First-principles data

Crystal & Space group & Case & Functional & Result \\
\hline
K2Y2UTe6 & C2/m & - & r2SCAN+rVV10 & cell volume per atom 37.8 A^3/atom \\
MgPtCu2 & I-4m2 & - & r²SCAN & cell volume per atom 13.7 A^3/atom \\
Ho2Si4CN6 & P21/c & - & r2SCAN shifted to the HSE06 gap & refractive index n_b at 589 nm 2.26; refractive index at 589 nm nearly normal to the ab plane 2.27; n(589 nm) at 4° from the a axis 2.28 \\
La4SnSbN & Cmcm & - & r2SCAN+rVV10 & minimum lanthanum–nitrogen bond distance d_min 2.48 angstrom; minimum lanthanum–antimony bond distance d_min 3.27 angstrom; minimum lanthanum–tin bond distance d_min 3.36 angstrom \\
Ca2SnO2Se2 & C2/m & - & r²SCAN & E_above_hull 58 meV/atom; atomization energy per atom 4.67 eV/atom; density 4.70 g/cm^3; SOC-corrected formation energy -2.076 eV/atom \\
ScHfSn4 & Amm2 & Sn-119 Moessbauer spectrometry & r²SCAN & average isomer shift relative to CaSnO3 or SnO2 2.06 mm/s \\
La2FeGa10 & I4/mmm & - & r²SCAN & smallest gallium–gallium separation d_min 2.44 angstrom; minimum iron–gallium bond distance d_min 2.54 angstrom; minimum lanthanum–gallium bond distance d_min 3.26 angstrom \\
Hf2TiFe3 & P4/mmm & - & r²SCAN & ΔH_f -0.13 eV/atom \\
SrPd2GaAl & P4/nmm & - & r²SCAN & unscreened free-electron (Drude) plasma energy 4.87 eV; smallest principal value of unscreened ħω_p 3.99 eV; lowest bulk plasmon energy 11.74 eV; quasi-static Q_LSPR (−ε_1/ε_2) at 633 nm 1.3; solar absorptance of an opaque sample 27 %; T_vis of a 10 nm film 42 % \\
Tl3Bi2SbSe6 & C2/m & - & r2SCAN+rVV10 & ⟨V_Bader⟩(Tl) 30.1 Å3; ⟨V_Bader⟩(Bi) 24.0 Å3; ⟨V_Bader⟩(Sb) 22.7 Å3; ⟨V_Bader⟩(Se) 31.2 Å3 \\
CrGeIrO6 & P42nm & - & r2SCAN+U & Ir 5d orbital occupancy per atom 6.4; DOS-weighted average of E − E_VBM over occupied Ir 5d states -3.85 eV; O 2p orbital occupancy per atom 4.9; DOS-weighted average of E − E_VBM over occupied O 2p states -4.13 eV \\
Rh2Ti4S9 & P-3c1 & - & r²SCAN & imaginary part of the interband dielectric function at 3 eV 9.4; imaginary part of the interband dielectric function at 5 eV 8.0 \\